Computed values

bare Rh(111), band of the antisymmetric deformation of CH3 bonded to Al and Rh (the lower in wavenumber of 2 such; one mode per cell) at the reacting site before the step Cl* + AlMe2* → AlMe2Cl (earlier: AlMe2Cl monomer dissociates at its bond to Cl), 1.0 nm² cell by rev-vdW-DF2 (remark: not checked against measurements) -> infrared intensity (per cell, field normal to the surface) 0.0 km/mol